DFT results

1. triclinic AlSn5Ge8Te14 (P1, no. 1), close dopant pair: HSE06 (remark: doubtful: it includes the strain energy of another functional's geometry) energy change ΔE on forming the pair from isolated defects -0.159 eV
2. orthorhombic Cd6Hg2PS7 (Imm2, no. 44), dopants far apart: MACE-MPA-0 (machine-learned potential) energy change ΔE on forming the pair from isolated defects -0.259 eV
3. orthorhombic Ir13AuRh2 (Pmma, no. 51), middle pair: HSE06 (remark: doubtful: it includes the strain energy of another functional's geometry) energy change ΔE on forming the pair from isolated defects 0.034 eV
4. triclinic Sr4Ta2PN5 (P1, no. 1), close dopant pair: optB88-vdW (remark: doubtful: it includes the strain energy of another functional's geometry) energy change ΔE on forming the pair from isolated defects -0.554 eV
5. orthorhombic Pt8ZrSn7 (Pmm2, no. 25), middle pair: CHGNet 0.3.0 (machine-learned potential) energy change ΔE on forming the pair from isolated defects 0.036 eV
6. orthorhombic Y7ScSi8 (Pmm2, no. 25), middle pair: GAM (remark: doubtful: it includes the strain energy of another functional's geometry) energy change ΔE on forming the pair from isolated defects -0.044 eV
7. monoclinic Ta8Nb2C7S (C2/m, no. 12), middle pair: HSE06 (remark: doubtful: it includes the strain energy of another functional's geometry) energy change ΔE on forming the pair from isolated defects 0.128 eV
8. Ti11PbAl4O2 (Pm), far pair: r2SCAN energy change ΔE on forming the pair from isolated defects -0.424 eV
9. monoclinic Cd4Zn3SeS6 (C2, no. 5), dopants far apart: optB88-vdW (remark: doubtful: it includes the strain energy of another functional's geometry) energy change ΔE on forming the pair from isolated defects -0.019 eV
10. monoclinic Mg4Cd4S2AsTe5 (C2, no. 5), dopants far apart: PBEsol energy change ΔE on forming the pair from isolated defects -0.038 eV
11. monoclinic YMg7C8N16 (C2/m, no. 12), close dopant pair: SevenNet-0 (machine-learned potential) energy change ΔE on forming the pair from isolated defects 0.374 eV
12. triclinic Hg5BiTe6 (P1, no. 1), dopants far apart: SCAN+rVV10 (remark: doubtful: it includes the strain energy of another functional's geometry) energy change ΔE on forming the pair from isolated defects -0.816 eV